First-principles data

At the hybrid DFT (HSE06) level, CuAgZnSiS4 (space group Pc) shows an energy relative to the composition-weighted average of Cu2ZnSiS4 and Ag2ZnSiS4 in their Pmn21 forms of 7.844 meV per atom.